With DFT-PBEsol, we obtain for Ti₂AlN MAX phase (+1% (0001) biaxial strain) an out-of-plane strain ε⊥ for the (0001) orientation of -0.614 %.
Calculations on Al3 Cu2 in P-3m1, no. 164 (+1% (0001) biaxial strain) with DFT-PBEsol yield an out-of-plane strain ε⊥ for the (0001) orientation of -0.372 %.
With DFT-r2SCAN, we obtain for α-GeTe in R3m (-0.75% biaxial strain in the (0001) plane) an out-of-plane strain ε⊥ for the (0001) orientation of 0.917 %.
Calculations on α-quartz SiO2 in P3121 (+1% biaxial strain in the (0001) plane) with DFT-PBEsol yield an out-of-plane strain ε⊥ for the (0001) orientation of -0.119 %.
Calculations on Al1 Ga1 P2 in P3m1, no. 156 (-2% (0001) biaxial strain) with DFT-PBEsol yield an out-of-plane strain ε⊥ for the (0001) orientation of 0.947 %.
Calculations on delafossite AgInO₂ in R-3m, no. 166 (+1.5% (0001) biaxial strain) with DFT-PBEsol yield an out-of-plane strain ε⊥ for the (0001) orientation of -0.837 %.
Calculations on Au1 Ge1 Sc1 in P6₃mc, no. 186 (-1.5% (0001) biaxial strain) with DFT-PBEsol yield an out-of-plane strain ε⊥ for the (0001) orientation of 1.244 %.